Calculated properties

According to r2SCAN+rVV10, the reaction Si-F + HF → Si-F + HF of one molecule with one Si-F bond in fluorinated silica glass (SiOF) at 7 at.% F (simulated as Si36F8O68) (at one 1.59 Å bond picked as typical, with the attacked Si bonded to 1 F and 3 O, and the leaving F to 1 Si, at the transition state) (remark: the glass is a bond-switching model) has an imag. freq. (rest of host fixed) of 432 cm-1, a leaving-group distance d(Si–F_lg) at the attacked Si of 1.86 angstrom, an internuclear distance r between the attacked silicon and the fluorine of the attacking molecule of 1.89 angstrom, a r(F_mol···H_transferred) of 1.17 angstrom and a F···H distance (leaving atom to transferred atom) of 1.14 angstrom.
At the r2SCAN+rVV10 level, the reaction Si-O + H2O → Si-OH + H-O of one molecule with one Si-O bond in porous organosilicate glass (SiCOH) with two methyl groups to three Si (modelled as Si27C18O45H54) (at one 1.62 Å bond picked as typical, with the attacked Si bonded to 3 O and 1 C, and the leaving O to 2 Si at an angle of 141° to the bond, at the transition state) (remark: the glass is a bond-switching model) shows an imag. freq. (rest of host fixed) of 472 cm-1, a leaving-group distance d(Si–O_lg) at the attacked Si of 1.87 angstrom, an internuclear distance r between the attacked silicon and the oxygen of the attacking molecule of 1.83 angstrom, a r(O_mol···H_transferred) of 1.32 angstrom and an O···H distance (leaving atom to transferred atom) of 1.10 angstrom.
At the r2SCAN+rVV10 level, the reaction Si-N + HF → Si-F + H-N of one molecule with one Si-N bond in hydrogenated amorphous silicon nitride (SiN:H) with 20% H (modelled as Si44N62H26) (at one 1.78 Å bond picked for a low transition state, with the attacked Si bonded to 4 N, and the leaving N to 1 H and 2 Si at angles of 112° and 133° to the bond, at the transition state) (remark: the glass is a bond-switching model; the highest of 2 saddles; the attacked bond doesn't fully break; a higher saddle may lie on the way) shows an imag. freq. (rest of host fixed) of 134 cm-1, a leaving-group distance d(Si–N_lg) at the attacked Si of 1.99 angstrom, an internuclear distance r between the attacked silicon and the fluorine of the attacking molecule of 2.30 angstrom, a r(F_mol···H_transferred) of 1.61 angstrom and a N···H distance (leaving atom to transferred atom) of 1.05 angstrom.
According to r2SCAN+rVV10, the reaction Si-CH3 + H2 → Si-H + CH4 of one molecule with one Si-CH3 bond in a-SiC:H with 42 at.% H (modeled as Si40C44H60) (at one 1.88 Å bond picked as typical, with the attacked Si bonded to 4 C, and the leaving C to 3 H and 1 Si at angles of 109°, 112° and 113° to the bond, at the transition state) (remark: the glass is a bond-switching model; other bonds change too) has an imag. freq. (rest of host fixed) of 1019 cm-1, a leaving-group distance d(Si–C_lg) at the attacked Si of 2.27 angstrom, a distance of the molecule's attacking hydrogen atom from the attacked silicon atom of 1.69 angstrom, a distance between the molecule's attacking and transferred hydrogen atoms of 1.16 angstrom and a C···H distance (leaving atom to transferred atom) of 1.28 angstrom.
According to r2SCAN+rVV10, the reaction Si-H + HCl → Si-Cl + H2 of one molecule with one Si-H bond in a-SiCN:H with 39 at.% H (modeled as Si36N22C28H54) (at one 1.49 Å bond picked for a low transition state, with the attacked Si bonded to 1 H, 1 N and 2 C, and the leaving H to 1 Si, at the transition state) (remark: the glass is a bond-switching model) has an imag. freq. (rest of host fixed) of 478 cm-1, a leaving-group distance d(Si–H_lg) at the attacked Si of 1.89 angstrom, an internuclear distance r between the attacked silicon and the chlorine of the attacking molecule of 3.03 angstrom, a r(Cl_mol···H_transferred) of 1.94 angstrom and a distance of the transferred hydrogen atom from the leaving hydrogen atom of 0.81 angstrom.
At the r2SCAN+rVV10 level, the reaction Si-C + H2 → Si-H + H-C of one molecule with one Si-C bond in organosilicate glass (SiCOH) with 25% of its bridges as Si-CH2-Si (Si32C16O48H32 model) (at one 1.87 Å bond picked for a low product, with the attacked Si bonded to 2 O and 2 C, and the leaving C to 2 H and 2 Si at angles of 107°, 111° and 116° to the bond, at the transition state) (remark: the glass is a bond-switching model; other bonds change too) shows an imag. freq. (rest of host fixed) of 1100 cm-1, a leaving-group distance d(Si–C_lg) at the attacked Si of 2.25 angstrom, a distance of the molecule's attacking hydrogen atom from the attacked silicon atom of 1.69 angstrom, a distance between the molecule's attacking and transferred hydrogen atoms of 1.15 angstrom and a C···H distance (leaving atom to transferred atom) of 1.33 angstrom.
According to r2SCAN+rVV10, the reaction P-O + H2 → P-H + H-O of one molecule with one P-O bond in phosphosilicate glass with one P to eight Si (modelled as Si32P4O74) (at one 1.55 Å bond picked for a low transition state, with the attacked P bonded to 4 O, and the leaving O to 1 P and 1 Si at an angle of 147° to the bond, at the transition state) (remark: the glass is a bond-switching model; the highest of 2 saddles; the H passes by way of another atom; a higher saddle may lie on the way) has an imag. freq. (rest of host fixed) of 1373 cm-1, a leaving-group distance d(P–O_lg) at the attacked P of 1.55 angstrom, a distance of the molecule's attacking hydrogen atom from the attacked phosphorus atom of 1.93 angstrom, a distance between the molecule's attacking and transferred hydrogen atoms of 1.14 angstrom and an O···H distance (leaving atom to transferred atom) of 2.66 angstrom.